First-principles data

compound & space group & case & theory & remark & result \\
\hline
W2GeSi3 & P21/m & - & DFT (PBEsol) & without LO-TO splitting & highest optical phonon frequency at Γ 419 cm^-1 \\
Ga₂Al₆N₇P & #156 & substitutional zinc on the gallium site (next to 1 N), 25% Zn & DFT (PBEsol) & - & N(E) within ~0.4 eV of EF 0.064 states/eV per atom \\
KTlCdSnTe4 & I222 & - & r2SCAN+SOC & - & mean atomic volume 34.3 Å³/atom \\
MnAsSe & - & (001) surface slab, about 8 Å thick (on the ordered crystal's own axes), with Bi for the outermost As & DFT (PBEsol) & - & average nearest-neighbor distance 2.372 Å; thickness between the outermost atoms 7.734 Å; dNN between a substituted site and the rest of the film 2.687 Å \\
Hf₃ZrCN₃ & #221 & substitutional chlorine on the nitrogen site, 1 in 12 & DFT (r2SCAN) & - & N(E) within ~0.4 eV of EF 0.269 states/eV per atom \\
Pb5Sn3Te8 & Cmmm & neutral Pb vacancy (site 1 of 3), 32-atom cell & DFT (r2SCAN) & - & average outward displacement of the defect's nearest neighbors -0.014 Å; max. displacement of host atoms 0.128 Å \\
Pd4Ni2Pt3 & Fmm2 & - & vdW-DF-cx & - & N(E) within ~0.4 eV of EF 1.559 states/eV per atom; near-EF spin polarization -28.33 %; largest local magnetic moment (spin contribution) 0.791 Bohr magnetons \\
HfW2MoSi8 & Fmmm & As substituting for Si (next to 1 Mo, 5 Si and 4 W), 1 in 16 & r2SCAN+SOC & doubtful: it includes the strain energy of another functional's geometry & substitution energy E_sub 0.67 eV \\
SrCa2Ir & Cmcm & (001) surface, 4.6 Å film & r2SCAN+SOC & - & N(E) within ~0.2 eV of EF 0.555 states/eV per atom \\
Zr₂NiAsP & #194 & - & PET-OMat-S (machine-learned potential) & without LO-TO splitting & highest optical phonon frequency at Γ 423 cm^-1 \\
YAuCuSi2 & - & (100) film, about 10 Å thick, with Pd for the outermost Au & DFT (r2SCAN) & - & N(E) within ~0.2 eV of EF 0.315 states/eV per atom \\
NaRhS₂(112̄0) slab & #164 & 10.8 Å film & hybrid DFT (HSE06) & - & average nearest-neighbor distance 2.432 Å; z_max − z_min of the slab's atomic positions 9.085 Å; separation of the closest pair of atoms 2.235 Å \\
La₂ZnPtO₆(112̄0) slab & #148 & 8.5 Å film & HISS+SOC & - & electron affinity 4.03 eV \\
Ti₅V₈ & #166 & neutral vacant titanium site (12-fold site), 52-atom cell, Ti-rich & DFT (PBEsol) & - & formation enthalpy 1.88 eV \\
MnGaGe & #129 & substitutional lead on the gallium site, 1 in 8 & HISS & - & N(E) within ~0.4 eV of EF 0.270 states/eV per atom; near-EF spin polarization 1.63 %; largest local magnetic moment (spin contribution) 4.359 Bohr magnetons \\
L1₂-ordered Pt₃Ag & - & substitutional zinc on the platinum site, 1 in 24 & MACE-MPA-0 (machine-learned potential) & - & substitution energy E_sub -1.13 eV \\
Y₂PdAg(110) slab & #123 & 5.0 Å film & hybrid DFT (HSE06) & - & calculated band-gap energy 0.00 eV \\
Cd₂In₂O₅ & #160 & - & hybrid DFT (HSE06) & - & calculated lowest direct bandgap 1.602 eV; mh* (harmonic average over directions) 1.881 m_0 \\
Hf₅Te₄ & #87 & substitutional lanthanum on the hafnium site (13-fold site), 20% La & HSE12s & - & N(E) within ~0.4 eV of EF 0.642 states/eV per atom \\
Ti5Si3 & P63/mcm & Sb substituting for Si, 1 in 18 & DFT-LDA & doubtful: it includes the strain energy of another functional's geometry & substitution energy E_sub 1.02 eV \\
RaMg2S3 & Immm & (010) surface, 5.2 Å film & HISS & - & VBM depth below vacuum 6.29 eV \\
AgCu(001) slab & #129 & 14.0 Å film & hybrid DFT (HSE06) & - & electron work function 4.21 eV \\
SrCd₂Ge₂(100) slab & #139 & 8.9 Å film & HISS & - & electron work function 3.37 eV \\
IrRhIn₂(110) slab & #225 & 4.5 Å film & DFT (PBEsol) & - & calculated band-gap energy 0.00 eV \\